First-principles data

orthorhombic intermetallic Y3Ga9Al2 (space group #71) / r²SCAN / avg. Bader vol. (Y) 16.5 Å^3 / avg. Bader vol. (Ga) 20.5 Å^3 / avg. Bader vol. (Al) 14.1 Å^3